First-principles data

We ran GFN1-xTB (tight binding) on B₂NAs (space group No. 6) and found that its DOS within ~0.4 eV of E_F is 0.181 states/eV per atom. When Nb₃SnS₈ (niobium tin sulfide) (space group No. 44) is calculated with rev-vdW-DF2 (remark: doubtful), the DOS within ~0.4 eV of E_F is 0.574 states/eV per atom.